DFT results

crystal	symmetry	case	functional	remark	result
amorphous Al2O3 bearing 7.2 fluorine atoms per square nanometer	-	surface Al atom (bonded to F and 4 O, and to Cl of the adsorbate; 1.9 Å below the adsorbate-free surface's top heavy atom) beside intact adsorbed Cl2, surface coverage 0.90 nm⁻²	HSE06 ΔSCF on r2SCAN+rVV10 geometries	its lab check passed, but had no case like this; one small patch, and a learned potential made the glass; the surface is metastable, as it has a lower form	core-level Al 2p3/2 binding-energy shift (relative to the substrate's own line) 0.75 eV
anatase (TiO2)	-	Cu_Ti, total magnetization (μB): 5 for q = +2, 4 for q = +1	HSE06 hybrid DFT	the same atoms are lower as another defect; such energies were too low in their lab check	vertical emission energy if radiative (electron capture at charge +2) 1.94 eV
α-cristobalite SiO2(101) at 4.9 NH2/nm²	-	etch step (*O)3SiF + H2O(g) → (*O)2SiF(OH) + *OH (H2O breaking the Si-O back bond), computational cell spanning 1.63 nm² in the surface plane	rev-vdW-DF2//r2SCAN+rVV10	r2SCAN+rVV10 missed its lab check on barriers; the surface is metastable, as it has a lower form	activation barrier (from the adsorbed state) 1.26 eV; transition-state energy (relative to the separated reactants) 0.79 eV; reverse barrier 1.00 eV
a-InZnO (In:Zn = 1:1)	-	O atom (bonded to 1 In and 3 Zn; 2.98 Å from the defect) at an O vacancy (charge +2; the missing O was bonded to 3 In and 1 Zn; nearest metals Zn at 1.8 Å, In at 2.5 Å, In at 2.7 Å, In at 2.7 Å and Zn at 3.0 Å)	r2SCAN meta-GGA	not checked against measurements; a learned potential made the glass; includes a lasting rearrangement of the glass; without the cell's charged background, about 0.2 eV higher per unit of positive charge; with the core hole its sign may differ	initial-state O 1s binding-energy shift (relative to its element's mean in the defect-free film) 1.04 eV; initial-state O 1s binding-energy shift (relative to the same atom without the defect) 0.29 eV
amorphous In-Zn oxide (In:Zn = 1:5)	-	Zn atom (bonded to 4 O; 2.62 Å from the defect) at interstitial H (charge +1; as a hydroxyl; nearest metals Zn at 2.4 Å, Zn at 2.5 Å, Zn at 2.5 Å, Zn at 2.6 Å and In at 2.7 Å)	r2SCAN meta-GGA	such values missed their lab check; a learned potential made the glass	quadrupole coupling C_Q of ⁶⁷Zn 30.3 MHz; field-gradient asymmetry η 0.69
β-Si3N4(0001) slab covered with 6.0 F/nm² and 6.0 NH/nm²	-	etch step (*N)2SiF2 + HF(g) + NH3(g) → (*N)SiF3 + *NH + NH3(g) (HF breaking the Si-N back bond, with NH3 as the proton's relay; once the site has reacted with 1 HF; the site also has a dative bond to *NH2), computational cell spanning 1.50 nm² in the surface plane	r2SCAN+rVV10	-	Si-F distance at the transition state (a bond that the reaction forms) 2.75 Å; N-H distance at the transition state (a bond that the reaction forms, shorter of two) 1.25 Å; N-H distance at the transition state (a bond that the reaction forms, longer of two) 1.60 Å; F-H distance at the transition state (a bond that the reaction breaks) 1.14 Å; N-H distance at the transition state (a bond that the reaction breaks) 1.02 Å; Si-N distance at the transition state (a bond that the reaction breaks) 1.96 Å
reaction RuCp2(g) + 15/2 O3(g) → Ru(s) + 10 CO2(g) + 5/2 H2(g) + 5/2 H2O(g)	-	-	optB88-vdW//rev-vdW-DF2	this method missed its lab check, putting depositions too far uphill	electronic reaction energy -57.13 eV; reaction free energy with each gas at 1 bar (200 °C) -61.31 eV; reaction free energy with each gas at 1 bar (300 °C) -62.18 eV; reaction free energy with each gas at 1 bar (400 °C) -63.04 eV
4H-SiC	-	vanadium atom occupying a silicon lattice site paired with a carbon-site vacancy, 4H polytype, charge +1, spin 1, on the hexagonal site of C and the hexagonal site of Si, about C3v symmetry, nucleus: Si with 4 C at 1.88 to 1.91 Å, 5.23 Å from the atom with the most spin, mean of 6 alike	PBEsol on HSE06 geometries	rough, as it's sensitive to the k-mesh; the isotropic part lacks core polarization	isotropic ²⁹Si hyperfine coupling a -2.10 MHz; axial ²⁹Si hyperfine coupling b (A∥ = a + 2b) -0.65 MHz
BaTiO3 (perovskite, 8 f.u.) with Zn-for-Ti substitution (×1) and O vacancy (×1)	-	lowest-energy config. found, zero-stress cell, s.g. Cm, pc axes a ≤ b ≤ c, monodomain, const. strain, 0 K	DFT-LDA	the same calculation in r2SCAN+rVV10 missed its lab check; the cell is polar, so this may be a frozen ferroelectric's response	mean static permittivity 139; static permittivity along a 181; static permittivity along b 181; static permittivity along c 57.0
formation of RuH3I(PF3)3 from RuH2(PF3)3 and HI by gas-phase oxidative addition	-	-	ωB97X-D3(BJ)	a species has a lower, rearranged form	reaction entropy at 298 K and 1 bar -169.7 J/(mol K); zero-point contribution to the reaction enthalpy 10.7 kJ/mol
Si(100)-(2×1) with F-saturated dimers (1 F on each dimer Si)	-	one impact of a neutral 5 eV F atom, impinging along the normal, aimed 0.1 Å from the highest Si, with the line 0.59 Å from an F atom 1.5 Å over the top and 0.10 Å from an Si atom in the top level, surface at 0 K	r2SCAN+rVV10 on r2SCAN geometries	not checked against measurements; one trajectory, not a mean	lasting energy change (of the relaxed slab holding the F and whatever left it, at rest, over the untouched slab and the free projectile) -3.96 eV
first saddle point for HF2⁻-driven Si-O bond cleavage in Si(OSiH3)(OH)F-OSiH3, a cluster model for SiO2, with the NH4⁺ cation, in aqueous solution	-	3 further explicit waters, etchant at 1 mol/L, its parts already together, associative path; at this point: Si-F forms	B3LYP-D4/C-PCM	-	Si-O distance (bond to the leaving group) 1.630 Å; magnitude of the imaginary frequency 130 cm-1; Si-F distance (forming bond) 2.157 Å; angle between the forming bond and the bond to the leaving group 84 degrees
the reaction Si3H8* + Cl* → SiH3SiH2SiH2* + HCl* on Si-terminated tetragonal MoSi2(112) precovered with 8.1 Cl per nm²	-	1.24 nm² cell	rev-vdW-DF2	the layer has a lower arrangement that the search missed; the barrier may be too high, as the path starts above the reactants' lowest state; the surface itself rearranges; the layer rearranges into a higher form than its reference, and a lower one may exist; may include a further rebuilding of the surface	Si-H distance in the transition state (breaking bond) 1.80 Å; H-Cl distance in the transition state (forming bond) 1.69 Å; magnitude of the transition state's imaginary frequency (rigid slab) 797 cm-1; net Bader charge on the adsorbate in the transition state -0.24 e; zero-point correction to the forward barrier -0.11 eV
amorphous In-Zn oxide (In:Zn = 1:3)	-	O atom (bonded to 1 In and 3 Zn; 2.18 Å from the defect) at an O vacancy holding two H (charge 0; as two H on metals; the missing O was bonded to 1 In and 3 Zn; nearest metals In at 2.0 Å, Zn at 2.1 Å, Zn at 2.1 Å, Zn at 2.3 Å and In at 3.3 Å)	LAK on r2SCAN geometries	such values missed their lab check; a learned potential made the glass	quadrupole coupling C_Q of ¹⁷O -1.50 MHz
WSi2	I4/mmm	hafnium diffusing by the vacancy mechanism, on the W sublattice, in a pair with one W vacancy	r2SCAN meta-GGA	this method missed its lab check; may not be converged with the cell's size; an upper bound	activation energy of diffusion at a fixed vacancy concentration 6.90 eV
NbSi2	P6222	cadmium diffusing by the vacancy mechanism, on the Si sublattice, in a pair with one Si vacancy	r2SCAN meta-GGA	-	Bader charge of Cd (at the transition state) -0.14 e; magnetic moment of Cd (at the transition state) 0 μB; relaxation volume (at the transition state) 9.1 Å³; shortest Cd-Si distance (at the transition state) 2.62 Å; shortest Cd-Nb distance (at the transition state) 2.73 Å
hydroxylated wurtzite ZnO(0001) surface with 5.6 OH per nm² in bridge sites	-	surface Zn atom (bonded to 3 O, and to F of the adsorbate; 1.4 Å below the adsorbate-free surface's top heavy atom) beside intact adsorbed MoF6, surface coverage 0.92 nm⁻²	HSE06 ΔSCF on r2SCAN+rVV10 geometries	its lab check passed, but had no case like this; the slab has an unscreened polarization field; partly dissociated, with a bond stretched by over 18%; the slab's own field lowers the top's lines by roughly 0.2 eV against the substrate's; a bond of the surface opens	core-level Zn 2p3/2 binding-energy shift (relative to the substrate's own line) -0.02 eV
Si0.75Ge0.25(110)/SiO2 heterostructure with the Si0.75Ge0.25 epitaxially strained to Si	-	O atom (bonded to 2 Si at 1.62 to 1.65 Å with an angle of 146°; 3.3 Å from the defect's centre; 0.7 Å into the amorphous SiO2 from the interface) at a Si dangling bond (backed by two Si and one Ge) with added F (charge 0; 0.3 Å into the Si0.75Ge0.25 from the interface) in a stack	r2SCAN ΔSCF on HSE06 geometries	atoms' shifts narrowly missed their lab check; one small model of the interface	core-level O 1s binding-energy shift (relative to the mean line inside the amorphous SiO2 without the defect) -1.02 eV
self-trapped holes (a peroxide at charge +2) in amorphous InGaZnO4 of low density (5.53 g/cm³)	-	on atoms within a few Å of an O site at the top of the valence band, originally bonded to Ga at 1.95 Å, Zn at 1.97 Å, Zn at 2.04 Å, Zn at 2.08 Å	HISS	a learned potential made the glass; not checked against measurements, and a related check on crystals missed; a single hole may be bound too weakly; one site in one model; includes a lasting rearrangement of the glass; a lower form of another sort isn't counted	transition level below conduction band (+2/+1) 0.78 eV; transition level below conduction band (+1/0) 2.73 eV; transition level above valence band (+2/+1) 2.49 eV; transition level above valence band (+1/0) 0.54 eV
bare Pd(111) substrate	-	ordered monolayer of the carboxylic acid C9H18O2 (R-COOH → RCOO* + ½ H2, R = octyl), 5.09 × 10¹⁴ molecules/cm², 1 per cell	rev-vdW-DF2	this kind of calculation missed its lab check; r2SCAN+rVV10's magnetism here may be an artefact; such tilts were far too large	tilt of the tails from the surface normal 29 degrees
gas-phase dissociation PMe2(OiPr) → PMe(OiPr) + CH3	-	-	r2SCAN-D4//ωB97X-D3(BJ)	not checked against measurements	bond dissociation energy at 0 K 2.73 eV
the reaction COOH* → CO* + OH* on Si-terminated ZrSi2(021) (axes c < a < b)	-	-	rev-vdW-DF2	this method missed its lab check; the barrier may be too low, as DFT didn't follow the whole path	activation barrier from the adsorbed reactant 0.75 eV
Ga(CH3)3 + HBr → Ga(CH3)2Br + CH4 (gas-phase protonolysis)	-	-	PW6B95-D3(BJ)//ωB97X-D3(BJ)	-	reaction enthalpy at 298 K -166.4 kJ/mol
Si-doped MgZnO2 (Pmc2₁), 6.25% Si_Mg, 1.3×10²¹ cm⁻³	-	ordered alloy phase, periodic dopants in the neutral charge state, undoped r2SCAN lattice vectors, spin-orbit effects omitted	LAK on r2SCAN geometries	not checked against measurements	dopant scattering potential for electrons (rms matrix element times cell volume, between states 0.74 Å⁻¹ apart and 1.26 eV from the band edge) 49 eV Å³